With PBEsol, we obtain for Mg$_{2}$PtPd$_{3}$(100) (Cmmm, No. 65) (film thickness 4.0 Å) a surface energy σ of 1.69 J/m².
Calculations on the (110) surface of Fe5Pt2PdNi2 (P4/mmm) (5.6 Å film) with PBEsol yield a surface energy σ of 2.44 J/m².
With PBEsol, we obtain for the (0001) surface of ScAl2Si2 (P-3m1) (12.3 Å film) a surface energy σ of 1.08 J/m².
Calculations on Y$_{2}$Pd$_{6}$B(0001) (R$\bar{3}$m, No. 166) (film thickness 9.3 Å) with r2SCAN+SOC (remark: doubtful: it includes the strain energy of another functional's geometry) yield a surface energy σ of 1.36 J/m².
Calculations on SrPdGa$_{2}$(10$\bar{1}$0) (R$\bar{3}$m, No. 166) (film thickness 9.9 Å) with SevenNet-0 (machine-learned potential) yield a surface energy σ of 0.81 J/m².
Calculations on Sr$_{2}$Ag$_{2}$ZrS$_{5}$(010) (C2/m, No. 12) (film thickness 3.9 Å) with HSE06 yield a surface energy σ of 0.34 J/m².
With HSE06, we obtain for ZrRuNiIn(110) (F$\bar{4}$3m, No. 216) (film thickness 4.5 Å) (remark: doubtful: it includes the strain energy of another functional's geometry) a surface energy σ of 1.55 J/m².
With PBEsol, we obtain for HfZrRuRh(110) (F$\bar{4}$3m, No. 216) (film thickness 6.9 Å) a surface energy σ of 1.98 J/m².
With PBEsol, we obtain for SrIr$_{2}$In$_{2}$(100) (P4/nmm, No. 129) (film thickness 4.5 Å) a surface energy σ of 0.80 J/m².
Calculations on the (110) surface of Ba2IrO6 (Fm-3m) (11.4 Å film) with PBEsol yield a surface energy σ of 0.39 J/m².
With PET-MAD-S 1.6 (machine-learned potential), we obtain for TiPt$_{5}$(100) (Cmmm, No. 65) (film thickness 7.7 Å) a surface energy σ of 2.35 J/m².
Calculations on InBP$_{2}$(11$\bar{2}$0) (P3m1, No. 156) (film thickness 5.4 Å) with HSE06 (remark: doubtful: it includes the strain energy of another functional's geometry) yield a surface energy σ of 0.16 J/m².
With r2SCAN, we obtain for TiIrCoGe(100) (I$\bar{4}$m2, No. 119) (film thickness 5.8 Å) a surface energy σ of 2.36 J/m².
With r2SCAN+SOC, we obtain for Ti$_{3}$InN(100) (C2/m, No. 12) (film thickness 17.7 Å) a surface energy σ of 1.67 J/m².
With HSE12s, we obtain for Y$_{5}$SnS$_{4}$(001) (I4/m, No. 87) (film thickness 11.2 Å) (remark: doubtful: it includes the strain energy of another functional's geometry) a surface energy σ of 0.51 J/m².
Calculations on HgZnSSe(110) (P222$_{1}$, No. 17) (film thickness 12.2 Å) with HSE06 yield a surface energy σ of 0.22 J/m².
With HSE06, we obtain for Mg$_{4}$RhPd$_{2}$Au(11$\bar{2}$0) (R$\bar{3}$m, No. 166) (film thickness 8.9 Å) (remark: doubtful: it includes the strain energy of another functional's geometry) a surface energy σ of 1.15 J/m².
Calculations on the (100) surface of SrCaCr2O8 (I-4m2) (7.4 Å film) with PBEsol yield a surface energy σ of 0.28 J/m².
With LDA, we obtain for Hf$_{2}$As(10$\bar{1}$0) (P$\bar{6}$2m, No. 189) (film thickness 12.5 Å) (remark: doubtful: it includes the strain energy of another functional's geometry) a surface energy σ of 1.73 J/m².
With r2SCAN, we obtain for Pt$_{7}$Ag$_{2}$(0001) (P$\bar{3}$1m, No. 162) (film thickness 13.8 Å) a surface energy σ of 1.37 J/m².
With PET-OMAD-S (machine-learned potential), we obtain for BaGeP$_{2}$(110) (I$\bar{4}$2d, No. 122) (film thickness 20.3 Å) a surface energy σ of 0.51 J/m².
With HSE06, we obtain for CdTe(001) (Pnma, No. 62) (film thickness 11.5 Å) a surface energy σ of 0.09 J/m².
With PBEsol, we obtain for NaAg$_{2}$Cl$_{3}$(100) (I4/mmm, No. 139) (film thickness 5.8 Å) a surface energy σ of 0.37 J/m².
With r2SCAN, we obtain for L21 ZrNi$_{2}$Ga(110) (film thickness 8.5 Å) a surface energy σ of 1.65 J/m².